When the reaction Ga(CH3)2* + H* → GaCH3* + CH4(g) (elimination from an adsorbed fragment; the group's CH3 leaves with the other site's H) at the two atoms of one dimer (Ge-Ga(CH3)2 and Ge-H) on otherwise H-covered Ge(001)-2×1 (2.56 nm² cell) is calculated with r2SCAN+rVV10, the zero-point vibrational energy correction to the barrier height is -0.04 eV and the zero-point energy correction to the reaction energy to the separated products is 0.05 eV.
We ran r2SCAN on an O atom (bonded to 2 Ga and 1 Zn; 3.97 Å from the defect) at interstitial H (charge -1; as H on metal; nearest metals Zn at 1.6 Å, Ga at 1.7 Å, Ga at 3.5 Å, In at 3.5 Å and In at 3.6 Å) in amorphous In-Ga-Zn-O (In:Ga:Zn = 1:1:2) (remark: such values missed their lab check; a learned potential made the glass; usually not the lowest form at this charge) and found that its electric quadrupole coupling constant C_Q of the O-17 nucleus is 4.83 MHz and its EFG tensor asymmetry is 0.43.
We ran r2SCAN on an O atom (bonded to 3 In and 1 Ga; 3.83 Å from the defect) at an O vacancy with one H 2.9 Å away (charge -1; as H on metal; the missing O was bonded to 2 In, 1 Ga and 1 Zn; the metals nearest to the vacant site are Ga at 1.6 Å, In at 1.9 Å, Zn at 2.3 Å, In at 2.3 Å and Zn at 3.0 Å) in amorphous In-Ga-Zn-O (In:Ga:Zn = 2:1:1) (remark: not checked against measurements; a learned potential made the glass; it may ionize in a larger cell; metals trap two of the electrons, and in HSE06 such forms are almost never as stable as charge +1; without the cell's charged background, about 0.2 eV higher per unit of positive charge; with the core hole its sign may differ) and found that its O 1s binding energy shift in the initial-state approximation, relative to the O mean in the pristine film is 0.40 eV and its initial-state chemical shift of the O 1s XPS binding energy from the same atom's defect-free value is -0.06 eV.
We ran r2SCAN on Co_{La} in hexagonal lanthanum oxide (total magnetization (μB): 5 for q = +3, 6 for q = +2) (remark: the same atoms are lower as another defect; may be a broken-symmetry spin state; the spin is unsure; one charge would lose its carrier to a band) and found that its ΔQ (+3/+2) is 4.87 amu^½ Å and its maximum displacement of any atom between the q = +3 and q = +2 geometries is 0.59 Å.
We ran harmonic transition-state theory on RPBE//rev-vdW-DF2 on Ru(acac)3* + H* → Ru(acac)2* + Hacac* on Ru(10-15) (Hacac: acetylacetone (enol), acac: acetylacetonate) (remark: the path may rise further; the barrier may be far too high, as the path may not begin at the reactant's lowest pose; only an estimate, as no saddle converged) and found that its log10 of the forward rate coefficient in s⁻¹ per surface site at 200 °C, for unit coverages of the reactants is 7.1, its log10 of the forward rate coefficient in s⁻¹ per surface site at 300 °C, for unit coverages of the reactants is 8.0, its log10 of the forward rate coefficient in s⁻¹ per surface site at 400 °C, for unit coverages of the reactants is 8.6 and its log10 of the site-normalized backward rate constant in s⁻¹ at unit coverages, 300 °C is -1.0.
When an O atom (bonded to 2 In and 2 Ga; to 2 In and 1 Ga without the defect; 3.15 Å from the defect) at an O vacancy holding one H (charge -1; as H on metal; the missing O was bonded to 2 In, 1 Ga and 1 Zn; nearest metals Ga at 2.1 Å, In at 2.1 Å, Zn at 2.5 Å, In at 2.5 Å and In at 3.6 Å) in amorphous In-Ga-Zn-O (In:Ga:Zn = 3:2:1) is calculated with r2SCAN (remark: not checked against measurements; a learned potential made the glass; metals trap two of the electrons, and in HSE06 such forms are almost never as stable as charge +1; includes a lasting rearrangement of the glass; without the cell's charged background, about 0.2 eV higher per unit of positive charge; with the core hole its sign may differ), the O 1s binding energy shift in the initial-state approximation, relative to the O mean in the pristine film is -0.14 eV and the initial-state chemical shift of the O 1s XPS binding energy from the same atom's defect-free value is 0.20 eV.
We ran HSE06 on K_{Al} in AlN (aluminum nitride) (charge -1, spin 1/2, about Cs symmetry, nucleus: Al with 4 N at 1.88 to 1.90 Å, 3.2 Å from the atom with the most spin, mean of 2 alike) (remark: the isotropic part lacks core polarization) and found that its smallest-magnitude principal component of A(²⁷Al) is 0.65 MHz, its intermediate-magnitude principal value of the ²⁷Al hyperfine tensor is 0.72 MHz and its principal ²⁷Al hyperfine coupling of largest magnitude is 2.27 MHz.
When gaseous IrF5 (name: iridium pentafluoride) is calculated with binary-encounter-Bethe (BEB) theory on G0W0 levels//ωB97X-D3(BJ) (remark: not checked against measurements), the Maxwellian EII rate coefficient at kT_e = 2 eV is 4e-17 m³/s, the Maxwellian EII rate coefficient at kT_e = 3 eV is 5.8e-16 m³/s, the Maxwellian EII rate coefficient at kT_e = 5 eV is 6.1e-15 m³/s and the Maxwellian EII rate coefficient at kT_e = 10 eV is 4.7e-14 m³/s.
When the Al_{In}-Al_{In} complex in bixbyite indium oxide (charge +1, spin 1/2, on the In site with 6 O at a mean 2.18 Å and the In site with 6 O at a mean 2.19 Å, about C1 symmetry, nucleus: O with 1 Al at 2.13 Å, 3 In at 2.17 to 2.22 Å and 1 O at 2.34 Å, 2.34 Å from the atom with the most spin) is calculated with r2SCAN on HSE06 geometries, the oxygen-17 quadrupole coupling constant (QCC) is -3.97 MHz and the atomic spin population (Voronoi partitioning) is 0.238 electrons.
When an O atom (bonded to 2 Ga and 2 Zn; 2.74 Å from the defect) at an O vacancy holding one H (charge +1; as H on metal; the missing O was bonded to 2 Ga and 1 Zn; nearest metals Ga at 1.6 Å, Zn at 2.6 Å, Ga at 2.7 Å, Ga at 2.9 Å and Ga at 3.1 Å) in amorphous In-Ga-Zn-O (In:Ga:Zn = 1:2:1) is calculated with HSE06 on r2SCAN geometries (remark: such values missed their lab check; a learned potential made the glass), the electric quadrupole coupling constant C_Q of the O-17 nucleus is 1.70 MHz.
When the reaction Si-Si + HCl → Si-Cl + H-Si of one molecule with one Si-Si bond in hydrogenated amorphous silicon, with 10% H (modelled as H12Si108) (at one 2.29 Å bond picked for a low transition state, with the attacked Si bonded to 4 Si, and the leaving Si to 4 Si at angles of 62°, 111° and 138° to the bond) is calculated with PBE0-D3(BJ) on r2SCAN+rVV10 geometries (remark: barely checked against measurements; a learned potential made the glass; probably about 0.2 eV too low, to judge by coupled cluster on molecules; the attacked bond doesn't fully break), the activation energy relative to the molecule's lowest-energy state next to the bond is 0.18 eV.
When inward migration of fluorine at the aluminum-terminated θ-CuAl2(001) surface (F coverage 1.4 × 10¹⁴ cm⁻², on-surface → subsurface (to 2.15 Å depth), lowest-energy site for each) is calculated with RPBE + harmonic transition-state theory on rescaled rev-vdW-DF2 geometries and vibrations (remark: not checked against measurements; not fully relaxed), the log10 of the rate coefficient in 1/s at 200 °C is -13.0, the log10 of the rate coefficient in 1/s at 300 °C is -8.6 and the log10 of the rate coefficient in 1/s at 400 °C is -5.4.
When N on O's site next to Si on Hf's site in HfO2 (Pca21) (charge 0, spin 1/2, on the O site with 3 Hf at a mean 2.10 Å, about C1 symmetry, nucleus: Hf with 6 O at 2.11 to 2.29 Å and 1 N at 2.29 Å, 2.29 Å from the atom with the most spin) is calculated with HSE06 (remark: this charge is never the stable one; the electron may be partly the host's own; the isotropic part lacks core polarization), the isotropic component of the ¹⁷⁷Hf hyperfine tensor is -23.1 MHz and the ¹⁷⁷Hf anisotropic hyperfine parameter b (A∥ = a + 2b) is -0.63 MHz.
When (111) cleavage through a layer of substitutional Rh on Ir sites in Ir (iridium) (#225) (Rh at the cleaved surface after relaxation, Rh areal density 3.91 nm⁻², i.e. 1 per 4 in-plane primitive cells, uncharged cell, interlayer spacing 2.22 Å at the cut) is calculated with r2SCAN, the E_vac − EF (of the face with Rh) is 5.44 eV.
When Be on Ga's site next to a vacancy of N in wurtzite GaN (P63mc) (charge +1, spin 1/2, about C3v symmetry, nucleus: Ga with 4 N at 1.93 to 1.98 Å, 3.08 Å from the atom with the most spin, mean of 6 alike) is calculated with PBEsol on HSE06 geometries (remark: this charge is never the stable one), the ⁶⁹Ga quadrupole coupling constant is 9.99 MHz and the atomic spin population (Voronoi partitioning) is 0.004 electrons.
When a Ga atom (bonded to 5 O at 1.86 to 2.12 Å) in amorphous In-Ga-Zn-O (In:Ga:Zn = 1:4:1) (quenched, defect-free, sample ID 7) is calculated with HSE06 on r2SCAN geometries (remark: such values missed their lab check; a learned potential made the glass; the sign means little, as η is near 1), the C_Q (e²qQ/h) of ⁷¹Ga is -18.7 MHz.
We ran TASK on r2SCAN geometries on substitutionally Ce-doped Zn2SnO4 (P4122) (6.25% of Zn sites, 1.5×10²¹ cm⁻³) (ordered array of neutral impurities, 4 nearest-neighbor O, pure host's r2SCAN lattice, local symmetry 2, spin-orbit coupling neglected) (remark: not checked against measurements) and found that its mean energy of the second-lowest majority-spin Ce f level in the conduction band (above the valence band edge) is 4.86 eV, its bottom of the second-lowest majority-spin Ce f level in the conduction band (above the valence band edge) is 4.58 eV, its top of the second-lowest majority-spin Ce f level in the conduction band (above the valence band edge) is 5.17 eV, its filling of the second-lowest majority-spin Ce f level in the conduction band is 0.0 % and its share on Ce of the second-lowest majority-spin Ce f level in the conduction band is 92 %.
We ran rev-vdW-DF2 on the band of the symmetric Si-F stretch of F bonded to Mo and Si (one mode per cell) at the reacting site before the step F* + SiF3* → SiF4 (earlier: SiF4 dissociates at its bond to F) on bare Mo(110) (1.1 nm² cell) (remark: not checked against measurements) and found that its per-cell infrared absorption intensity for light polarized normal to the surface is 17 km/mol.
We ran DD-PBE0 on HSE06 geometries on the W_{Hf}-Al_{Zr} complex in HfZrO4 (HZO) (#7) (polar orthorhombic phase, Hf and Zr in alternate (001) planes, charge +2, spin 1/2, about C1 symmetry, nucleus: O with 1 Al at 1.99 Å, 1 Zr at 2.06 Å and 1 Hf at 2.16 Å, 2.35 Å from the atom with the most spin) and found that its a_iso(¹⁷O) is -36.8 MHz, its anisotropic ¹⁷O hyperfine coupling constant b (A∥ = a + 2b) is -33.0 MHz, its oxygen-17 quadrupole coupling constant (QCC) is -2.44 MHz and its atomic spin population (Voronoi partitioning) is 0.199 electrons.
When GaSb (F-43m) with Al on 3.12% of the Ga sites (5.5×10²⁰ cm⁻³) (periodic array of neutral dopants, at the undoped r2SCAN+rVV10 lattice, no spin-orbit coupling) is calculated with LAK on r2SCAN geometries (remark: not checked against measurements), the free carriers per dopant in the host bands is 0.00.
When the reaction N(surface) + 3/2 Cl2(g) → 3 Cl(surface) + 1/2 N2(g) on initially bare cubic TaN(100), after replacing 2.6 N per nm² by 3 Cl each (0.77 nm² cell) is calculated with RPBE//r2SCAN+rVV10 (remark: not checked against measurements; r2SCAN+rVV10's magnetism here may be an artefact; the starting surface has a lower form), the avg. reaction energy, zero to current coverage is -5.08 eV.
When an O atom (neighbours Ga at 1.89 Å (which has 4 O), Ga at 1.93 Å (4 O), In at 2.30 Å (6 O), In at 2.32 Å (5 O)) in amorphous indium-gallium oxide (3:1 In:Ga) (pristine, quenched model 6, 1 eV broadening, energies calibrated against the measured ZnO peak) is calculated with r2SCAN with half a core hole (remark: such values missed their lab check; a learned potential made the glass), the E_onset (O K-edge, σ = 0.25 Mb) is 532.90 eV, the center of gravity of the O K-edge absorption from 528 to 548 eV is 538.68 eV and the position of the only O K-edge absorption peak is 537.5 eV.
When a metal-ferroelectric-metal stack of (001)-oriented P4mm PbTiO3 and Ir(001) electrodes at zero bias (thickness 16 cation planes, TiO2 at the lower interface and PbO at the upper, fcc Ir at the film's in-plane lattice constant, abrupt interfaces, one domain, P↓ pointing away from the top interface) is calculated with r2SCAN+rVV10 (remark: not checked against measurements; carriers spilled into the film in r2SCAN+rVV10, so barriers and fields reflect a pinned band edge, not the interface), the polarisation along the film normal at mid-thickness as a proportion of its bulk value is 76 %.
We ran harmonic transition-state theory on optB88-vdW//rev-vdW-DF2 on Ni(CO)4* ⟶ Ni(CO)3* + CO* on Al/Ni-terminated NiAl(110) with an H areal density of 10.7 atoms per nm² (cell cross-section 0.94 nm^2) (remark: the same calculation in rev-vdW-DF2 missed its lab check on clean surfaces' barriers; the layer rearranges into a higher form than its reference, and a lower one may exist; the saddle has no imaginary mode on a rigid slab; may be too fast, as any rise to the separated fragments isn't counted) and found that its log10 of the forward rate coefficient in s⁻¹ at 200 °C is 6.4, its log10 of the forward rate coefficient in s⁻¹ at 300 °C is 7.4 and its log10 of the forward rate coefficient in s⁻¹ at 400 °C is 8.1.
We ran r2SCAN+rVV10//rev-vdW-DF2 on cyclo[CCH(O)CHCHCH]* → cyclo[CCHCHCHCH]* + O* on Cu(111) (remark: the same calculation in rev-vdW-DF2 missed its lab check) and found that its transition-state energy relative to the adsorbed reactant is 0.66 eV.
When an O vacancy with added 2 H near the interface of SiO2 on Si(001) (model 2) (d_int = 0.8 Å (in Si, from interface #1)) is calculated with r2SCAN (remark: one site in one model; not checked against measurements), the binding energy against dissociation into 2 free H atoms (positive = bound), with charge 0 conserved is 4.64 eV, the E_bind (positive = bound) referenced to 2 H atoms in vacuum, EF = EV of Si is 4.64 eV, the binding energy vs. 2 free H atoms (bound if > 0), Fermi energy at the centre of the Si gap is 4.64 eV and the binding energy relative to 2 free H atoms (positive if bound), Fermi level at the CBM of Si is 4.64 eV.
We ran r2SCAN-D4//ωB97X-D3(BJ) on the gas-phase dissociation CoCp(CO)(py) → CoCp(CO) + pyridine (py: pyridine) (remark: not checked against measurements; the double hybrid and the other functionals disagree; a ground state's spin is unsure) and found that its ΔE_diss(0 K) is 0.67 eV.
We ran r2SCAN+rVV10 on a free-standing rutile (P42/mnm) TiO2(001) slab with 10 cation layers (2×2 (84 Å²), 2×[O ⟶ 2 Cl] on each face) (remark: not checked against measurements) and found that its average bond length d_avg of Cl at the surface (cation coordination number 1) is 2.26 Å, its mean Bader charge on surface chlorine atoms coordinated to 1 cation is -0.59 e, its mean bond length of surface oxygen with 2 cation neighbours is 1.82 Å and its mean Bader charge of 2-coordinate oxygen at the surface is -1.06 e.
When Al at the coherent Ir(111)/Ru(0001) interface (one solute atom per 0.77 nm², with Ru strained 0.5% and 0.5% to fit a 1:1 surface-cell match at 0° rotation) is calculated with PBEsol (remark: not checked against measurements; an idealized interface, with no sites tried inside the Ru), the E_seg at the most favorable segregation site, relative to a substitutional site in bulk Ir (negative if bound) is 0.04 eV.
When the reaction Mg* + F* + CH4(g) → Mg(CH3)* + HF(g) at a top Mg atom (originally bonded to 3 O and 3 F) on fluorinated MgO(111), with 13.1 F per nm² (1.22 nm² cell) is calculated with rev-vdW-DF2//r2SCAN+rVV10 (remark: not checked against measurements), the reaction energy for uptake of the ligand is 3.08 eV.
We ran r2SCAN on a Ga atom (bonded to 4 O at 1.81 to 1.99 Å) in amorphous Ga-Zn oxide (Ga:Zn = 1:1) (defect-free, quenched sample 4) (remark: such values missed their lab check; a learned potential made the glass) and found that its C_Q (e²qQ/h) of ⁷¹Ga is 29.3 MHz and its EFG tensor asymmetry is 0.64.
We ran LDA on r2SCAN+rVV10 geometries on a nonpolar o-phase (Pbcn) ZrO2 (111) film with 5 layers of metal ions and vacuum on both sides (orientation given for a 5.0 × 5.6 × 5.2 Å bulk cell, each surface carrying 2 adsorbed H2O per 48 Å²) (remark: the same calculation in r2SCAN+rVV10 missed its lab check; the Pbcn crystal isn't quite a minimum; the bare film is only metastable; it may have no barrier to the lower form; only metastable) and found that its total-energy change on adsorption per H2O added to the pristine slab (negative if stabilizing) is -2.032 eV.